Q: What does PBE with spin-orbit coupling, self-consistent give for tetragonal KCrF<sub>4</sub> in P4/mbm?
A: The self-consistent anisotropy constant K in PBE is -0.13 MJ/m³ and the self-consistent anisotropy energy per magnetic atom in PBE is -0.068 meV.

Q: What does PBE with spin-orbit coupling, self-consistent give for tetragonal KBiFe<sub>2</sub>O<sub>5</sub> in P4/mmm?
A: The self-consistent anisotropy constant K in PBE is -4.01 MJ/m³ and the self-consistent anisotropy energy per magnetic atom in PBE is -1.468 meV.